Calculated properties

PBEsol run on Mg4GaNbO8 (F-43m) finished: heat of formation = -2.67 eV/atom
PBEsol run on Na2SnBr4 (Cmmm, orthorhombic) finished: lowest optical phonon frequency at Γ (imaginary shown as negative) = 38.31 cm^-1, relative permittivity εr (electronic contribution, averaged over directions) = 3.757, mean long-wavelength refractive index = 1.938
r²SCAN run on Sc2InAlN4 (P2/m, monoclinic) finished: B0 = 216 GPa
r²SCAN run on RbTcF6 (Fm-3m), +3% biaxial strain in the (110) plane finished: atomic volume = 26.3 Å3/atom